{"compound": "BiSbSeTe₂", "system": "freestanding sheet, at the lattice parameters of InSbSeTe₂", "method": "rSCAN", "remark": "doubtful", "IP [eV]": 5.30}
{"compound": "TiC₂O₆", "space_group": "C2", "method": "SevenNet-l3i5 (machine-learned potential)", "V/N [Å^3/atom]": 10.2}